Simulation summary

Task: estimate the DFT (r2SCAN) result for surface V_Si on ScSi(001) (CrB prototype, Sc/Si termination) (ideal, unreconstructed surface) (remark: not checked against measurements; may include the magnetism of the slab's underside; uses lower magnetic states in which it wasn't relaxed).
Answer: Vineyard attempt frequency (across [100]) 27 THz and magnitude of the saddle's imaginary frequency (across [100]) 3.4 THz

Task: estimate the r2SCAN+rVV10 result for the etch step (*NH)SiF3 + H2O(g) → *NH2 + SiF3(OH)(g) (H2O breaking the last Si-N back bond) on α-cristobalite SiO2 cut along the (101) plane and hydroxylated to 4.9 Q³ Si–OH groups per nm² (lateral cell size: 1.63 nm²) (remark: not checked against measurements).
Answer: adsorption energy before reaction (negative if bound) -0.78 eV, reaction energy (from the separated reactants to the separated products) -0.11 eV, reaction energy (from the separated reactants to the separated products, at the best site found) -0.31 eV and reaction energy (from the separated reactants to the adsorbed products, before desorption) -1.14 eV

Task: estimate the vdW-DF2 result for acetone adsorbed on bare CoSi2(111), ending in a Si-Co-Si trilayer (coverage 0.91 per nm², intact) (remark: a bond of the surface opens).
Answer: shortest bond from adsorbate O to surface Si 1.70 Å

Task: estimate the B2GP-PLYP-D3(BJ)//ωB97X-D3(BJ) result for the gas-phase dissociative ionization e⁻ + CoF(OH) → CoF + OH⁺ + 2 e⁻ (remark: not checked against measurements; an electronic state is unsure; a ground state's spin is unsure).
Answer: thermochemical threshold energy at 0 K 17.34 eV